DFT results

At the r2SCAN level, CsNbO₃ (Pbcm) shows a self-trapping energy E_ST for electrons of 0.74 eV, a self-trapped electron level depth of 1.93 eV and a Nb-site electron polaron level below the conduction band edge of 1.93 eV.